First-principles data

PBEsol run on BiCuLi2 in No. 63 finished: DOS within ~0.2 eV of EF = 0.064 states/eV per atom, arithmetic mean of the Voigt and Reuss shear moduli = 18.59 GPa, VRH Young's modulus = 47.03 GPa, Poisson's ratio (Voigt–Reuss–Hill average) = 0.265, speed of sound (longitudinal, polycrystalline) = 3.063 km/s, polycrystalline transverse sound velocity = 1.732 km/s
LDA run on anti-NiAs-type NNb, at 2.5 gigapascals finished: DOS within ~0.2 eV of EF = 0.199 states/eV per atom, mean Fermi speed = 4.918 10⁵ m/s